First-principles data

orthorhombic Lu₂Ni₂Al (Immm), (001) single crystal, transport along [100], fully diffuse surface scattering (p = 0) / r2SCAN + a Boltzmann size-effect model (remark: not checked against measurements; its bulk resistivity comes from a calculation that missed its lab check) / film resistivity ρ at t = 5 nm, T = 295 K: 14.7 μΩ·cm / film resistivity ρ at t = 10 nm, T = 295 K: 12.6 μΩ·cm / film resistivity ρ at t = 20 nm, T = 295 K: 11.5 μΩ·cm
tetragonal LaCu₂Si₂ (I4/mmm), (100) single crystal, transport along [010], fully diffuse surface scattering (p = 0) / r2SCAN + a Boltzmann size-effect model (remark: not checked against measurements; its bulk resistivity comes from a calculation that missed its lab check) / film resistivity ρ at t = 5 nm, T = 295 K: 33.1 μΩ·cm / film resistivity ρ at t = 10 nm, T = 295 K: 23.4 μΩ·cm / film resistivity ρ at t = 20 nm, T = 295 K: 18.1 μΩ·cm